θ-aluminum(III) oxide, Mg atom occupying an Al lattice site, charge 0, spin 1/2, on the Al site with 6 O at a mean 1.93 Å, about C1 symmetry, nucleus: Al with 6 O at 1.87 to 1.96 Å, 1.96 Å from the atom with the most spin by DD-PBE0 on HSE06 geometries (remark: HSE06, which gave the structure, may spread the hole too far; the isotropic part lacks core polarization) -> isotropic component of the aluminum-27 hyperfine interaction -15.5 MHz, ²⁷Al anisotropic hyperfine constant b (A∥ = a + 2b) 1.15 MHz
aluminium nitride, Os atom occupying an Al lattice site, charge 0, spin 1/2, about Cs symmetry, nucleus: Al with 4 N at 1.85 to 1.89 Å, 3.26 Å from the atom with the most spin, mean of 2 alike by r²SCAN on HSE06 geometries (remark: the isotropic part lacks core polarization) -> isotropic component of the aluminum-27 hyperfine interaction 32.2 MHz, ²⁷Al anisotropic hyperfine constant b (A∥ = a + 2b) 2.24 MHz